1. a-SiO2 with an OH site density of 4.1 sites/nm², H2 adsorbed on a full inhibitor layer of trimethoxy(phenyl)silane (bound by SiPh(OMe)3 + H* → SiC8H11O2* + CH4O; 2.1 per nm²), 1.45 nm² cell: transition-state theory on HSE06-D3(BJ)//r²SCAN+rVV10 (remark: r2SCAN+rVV10 missed its lab check on layers' densities and losses; one patch of a glass that a learned potential made; the slab has a lower form) log10 of the rate constant of molecular desorption in s⁻¹ (150 °C) 12.3, log10 of the rate constant of molecular desorption in s⁻¹ (250 °C) 12.3, log10 of the rate constant of molecular desorption in s⁻¹ (350 °C) 12.2, log10 of the rate constant of molecular desorption in s⁻¹ (450 °C) 12.1